DFT results

formula; space group; case; method; remark; result
NaHSe; Ama2; -; HSE06+D3(BJ); -; median optical transition energy 7.676 eV
Ba₂AsTaO₆; Fm-3m, No. 225; -; HSE06+BSE; -; median optical transition energy 5.722 eV
BiCl3; Pmmn; -; HSE06+BSE; -; median optical transition energy 5.948 eV
ordered Mg₀.₄Hg₀.₆S; I-4m2, No. 119; -; PBEsol; -; median optical transition energy 4.643 eV
MgSnO₃; P4/mbm, No. 127; -; HSE06+BSE; -; median optical transition energy 8.240 eV
C₂H₃CuClN; P2₁/m, No. 11; -; rev-vdW-DF2; -; median optical transition energy 7.800 eV
Na₃LaAs₂; P-3m1, No. 164; -; WC; -; median optical transition energy 2.726 eV
SbGaO₂Se; P4mm, No. 99; biaxially strained by +1.5% in the (001) plane, cell otherwise fixed; HSE06+BSE; -; median optical transition energy 4.538 eV
SiC2N4; Pn-3m; +1.2% biaxial strain in the (111) plane; r2SCAN+rVV10; -; "median optical transition energy 6.782 eV; E(ε) − E(0) -0.613 meV per atom; mean in-plane stress (negative in compression) -0.711 GPa"
Ca₃Al₃Sn₂VO₁₄; P321, No. 150; -; optPBE-vdW; -; median optical transition energy 6.295 eV
calcite-type GaBO₃; -; with the lattice vectors of IrBO₃; r²SCAN; -; median optical transition energy 11.14 eV
Na₂TaVS₄; P-6m2, No. 187; -; r²SCAN; doubtful: the cell isn't fully relaxed; median optical transition energy 2.743 eV
K₂TlPO₄; Imm2, No. 44; -; G0W0+BSE; -; median optical transition energy 8.444 eV
pyrochlore Bi₂Sn₂O₇; -; +2% [110] uniaxial strain; PBEsol; -; "median optical transition energy 5.862 eV; E(ε) − E(0) 3.002 meV per atom; longitudinal stress in uniaxial tension (+) or compression (−) 3.710 GPa"
Zr₂N₂Te; Immm, No. 71; biaxially strained by +1% in the (001) plane; SOGGA11; -; "median optical transition energy 3.966 eV; E(ε) − E(0) 2.396 meV per atom; mean in-plane stress (negative in compression) 2.158 GPa"
thortveitite-type Sc2Ge2O7; C2/m; at 3 GPa; r²SCAN; -; median optical transition energy 9.401 eV
tetragonal SrSnO₃; I4/mcm, No. 140; under 3 GPa pressure; PBEsol; -; median optical transition energy 8.747 eV
InS; Pnnm, No. 58; shear strain of +3.38% between the [010] and [100] directions; PBEsol; -; "median optical transition energy 3.748 eV; E(ε) − E(0) 2.693 meV per atom; τ 1.111 GPa"
PbSnO₂; Pmmn, No. 59; -; mBEEF; -; median optical transition energy 1.802 eV
Sc4P2SbAsO16; Immm; +2.4% uniaxial strain along [010]; PBEsol; -; "median optical transition energy 8.188 eV; E(ε) − E(0) 5.286 meV per atom; longitudinal stress in uniaxial tension (+) or compression (−) 6.969 GPa"
ordered Cd₀.₅Mg₀.₅Se; Pmmn, No. 59; -; rev-vdW-DF2; -; median optical transition energy 3.639 eV
ordered Na₂Al₀.₅Ga₀.₅F₅; C2/m, No. 12; shear strain of +5.4% between the [100] and [010] directions; r²SCAN; -; "median optical transition energy 16.44 eV; E(ε) − E(0) 2.060 meV per atom; τ 0.993 GPa"
ordered Hf₀.₂₅Zr₀.₇₅O₂; I-42m, No. 121; biaxially strained by +1.5% in the (100) plane; PBEsol; -; "median optical transition energy 8.032 eV; E(ε) − E(0) 5.771 meV per atom; mean in-plane stress (negative in compression) 5.758 GPa"
ordered Ba₀.₅Ca₀.₅Al₂O₄; Pm, No. 6; biaxially strained by -2.25% in the (100) plane; PBEsol; -; "median optical transition energy 11.28 eV; mean in-plane stress (negative in compression) -6.996 GPa"
Te2O3F2; P-1; -; OFR2; -; median optical transition energy 6.720 eV
VCoNiSi3; R3m; -; mBJ; -; median optical transition energy 2.325 eV
ordered AgTe₀.₂₅Se₀.₂₅S₁.₅; P1, No. 1; -; PBEsol; -; median optical transition energy 3.249 eV
NaScTe₂; R-3m, No. 166; -; GAM; -; median optical transition energy 3.196 eV
InSe; P41212; -; PBEsol; -; median optical transition energy 3.400 eV
Aurivillius-phase BaBi₂Ta₂O₉; I4/mmm, No. 139; -; MN15-L; -; median optical transition energy 7.291 eV
ordered Cd₀.₂Hg₀.₆Mg₀.₂Se; Imm2, No. 44; -; EV93; -; median optical transition energy 3.769 eV
Fr2NaLiSe2; P-4m2; +1.5% uniaxial strain along [100]; PBEsol; -; "median optical transition energy 5.175 eV; E(ε) − E(0) 0.544 meV per atom; longitudinal stress in uniaxial tension (+) or compression (−) 0.387 GPa"